Cd1 K1 P1 (space group P4/nmm, no. 129) by BLYP => volume per atom 28.1 Å³ per atom
BaMg2P2O8 (space group P-3), on the lattice of SrMg2P2O8 by DD-r2SCANH => theoretical smallest direct gap 9.161 eV
vanadium digermanide (space group P6_222, no. 180) by DFT (r2SCAN) => unit-cell edge length a 4.778 Å, cell parameter along the c axis 6.563 Å, crystal density 7.534 g/cm3, average nearest-neighbor distance ⟨d_NN⟩ 2.584 Å, average bond length from Ge to its 10 closest atoms 2.689 Å [measured: a = 4.806, c = 6.634 Å (C40 (CrSi2 type), metastable, synthesized at high pressure, X-ray powder diffraction)]
La3NAs2 (space group Immm) by PET-OMAD-S (machine-learned potential) => E_f -1.26 eV atom⁻¹
Cd2 Hg2 S1 Te3 (space group R3m, no. 160) by MACE-MPA-0 (machine-learned potential) => B_0 35 GPa
Nb2 Ru1 Ta1 W2 (space group Cmmm, no. 65) by DFT (PBEsol) => B_0 255 GPa
Li1 Lu1 Ni1 Sn1 (space group F-43m, no. 216), under biaxial strain of -1% in the (001) plane by DFT-LDA => strain energy 1.981 meV/atom, mean in-plane stress (negative in compression) -2.083 GPa
La1 Pb1 Zr1 (space group P4/nmm, no. 129) by PET-MAD-S 1.6 (machine-learned potential) => ω_max(Γ) of the simulation cell 176.7 cm-1
Al1 F6 Rh1 (space group R-3, no. 148) by r2SCAN0 => theoretical smallest direct gap 5.769 eV
Ag2CdGeSe3Te (space group Cm) by mBJ => electron effective mass 0.14 m₀
S5 Se3 Sn3 Zr1 (space group R3m, no. 160) by hybrid DFT (HSE06) => unit-cell edge length a 7.491 Å, cell parameter along the c axis 18.54 Å, crystal density 4.670 g/cm3, average nearest-neighbor distance ⟨d_NN⟩ 2.588 Å
Ba4 P1 Sn1 (space group P4/mmm, no. 123), in the Sr4SnP lattice by DFT (r2SCAN) => theoretical E_g 0.00 eV
Br1 Cd2 Cl1 F4 Rb2 (space group I4mm, no. 107), pressure: 2 GPa by DFT (PBEsol) (remark: without LO-TO splitting) => highest-frequency Γ mode without LO–TO splitting 406 cm-1
Hf2TaAl (space group P4/mmm) by DFT (PBEsol) => direction-averaged ρλ 9.695 10⁻¹⁶ Ω m², resistivity–mean free path product in the basal plane 10.78 10⁻¹⁶ Ω m², product of resistivity and electron mean free path along the c direction 8.065 10⁻¹⁶ Ω m², Poisson's ratio (Hill) 0.320, longitudinal wave velocity of the polycrystalline aggregate 4.093 km/s, shear sound speed (polycrystalline) 2.107 km/s
CuAlSn (space group F-43m) by r2SCAN+rVV10 => theoretical E_g 0.00 eV
As1 Ca1 Ge1 Pd2 (space group Fmm2, no. 42) by DFT (r2SCAN) => DOS within ~0.4 eV of E_F 0.440 states/eV per atom, ω_max(Γ) of the simulation cell 233.2 cm-1
Cu1 Ru2 Zn1 (space group P4mm, no. 99) by rev-vdW-DF2 => E_f 0.02 eV atom⁻¹
C4 Ru2 Ti1 W1 (space group Pmm2, no. 25) by DFT (r2SCAN) => volume per atom 10.0 Å³ per atom
Cu1 Ni1 Te1 (space group F-43m, no. 216) by DFT (r2SCAN) => volume per atom 16.5 Å³ per atom
Bi1 In1 Se1 Sn1 (space group P3m1, no. 156) by r2SCAN+D3(BJ) => theoretical smallest direct gap 0.292 eV
As4 Ca1 Mg5 (space group P-3m1, no. 164) by r2SCAN-L => E_f -0.89 eV atom⁻¹
Y1 Zr3 (space group P-6m2, no. 187) by DFT (PBEsol) => DOS within ~0.2 eV of E_F 1.090 states/eV per atom, average electron speed at the Fermi level 2.456 10⁵ m/s, G_VRH 38.70 GPa, E_VRH 99.75 GPa, elastic modulus C11 132.0 GPa, elastic modulus C12 46.39 GPa
Cu1 Hg3 (space group Pm-3m, no. 221) by MS0 => DOS within ~0.4 eV of E_F 0.338 states/eV per atom
Ga1 In3 P3 Sb1 (space group R3m, no. 160), in the In3GaAs3Sb lattice by DFT (r2SCAN) (remark: without LO-TO splitting) => highest-frequency Γ mode without LO–TO splitting 320 cm-1